r2SCAN0 run on 1T-hafnium disulfide [P-3m1], sheared by +4.5% between the [1-100] and [11-20] axes finished: calculated band gap = 2.66 eV; vs lab value: unstrained HfS2 (P-3m1): band gap 1.96 eV (indirect)